formula & symmetry & experimental value & method & calculated band gap [eV] \\
\hline
rock salt ClNa & - & band gap 8.6 eV (298 K) & DD-RSH-CAM & 9.04 \\
CsFeNiAs2 & Pmma & - & r2SCAN & 0.00 \\
Au$_3$CsS$_2$ & P$\bar{3}$m1 & - & HSE06 & 2.62 \\
BeNaSb & P2$_1$3 & - & HSE06 & 1.53 \\
P4S13 & P1 & - & r²SCAN+D4 & 1.70 \\
HgMn$_3$O$_6$ & C2/m & - & r²SCAN+U & 0.00 \\
I$_2$IrLa$_2$ & R$\bar{3}$m & - & r²SCAN+rVV10 & 0.00 \\
AgF$_6$Ra & P$\bar{1}$ & - & r²SCAN+rVV10 & 0.71 \\
LuAlF6 & Fm-3m & - & HSE06 & 9.47 \\
AlLi$_2$LuO$_4$ & I$\bar{4}$2m & - & DD-r²SCANH with spin-orbit coupling & 8.17 \\
AuCl$_3$Rb & C2/m & - & HSE06 & 2.03 \\
Ba$_3$S$_5$Sn & I4/mcm & - & HSEsol & 2.71 \\
C$_2$KO$_6$Sc & P$\bar{6}$ & - & r²SCANh & 4.87 \\
Ba$_2$NO$_3$Ta & Cmcm & - & DD-r²SCANH with spin-orbit coupling & 2.49 \\
BeNO$_2$P & Cc & - & an optimally tuned hybrid & 9.57 \\
CuPdSe$_4$Ti$_2$ & C2/m & - & r²SCAN+rVV10 & 0.00 \\